1. ZnAgHf (P4/nmm), (100) face, d_slab = 7.8 Å: MS0 computed band-gap energy 0.0 eV
2. TaMo2BC (Pmc21): PET-MAD-S 1.6 (machine-learned potential) VRH shear modulus G 126.6 GPa, VRH Young's modulus 330.4 GPa, maximum zone-centre vibrational frequency of the computational cell 637.6 cm⁻¹, Poisson's ratio (Voigt–Reuss–Hill average) 0.305, speed of sound (longitudinal, polycrystalline) 6.294 km/s, transverse acoustic velocity v_T in polycrystalline form 3.334 km/s
3. WAu (Pm-3m): EAM (force field) alloy formation energy referenced to the Im3̄m phases of tungsten and gold 669.9 meV/atom
4. ZnNiPd₂Sc₄ (R3̄m), neutral palladium vacancy defect (Vac_{Pd}), supercell size: 32 atoms: DFT-HSE06 average DOS within approximately ±0.4 eV of the Fermi level 0.540 states/eV per atom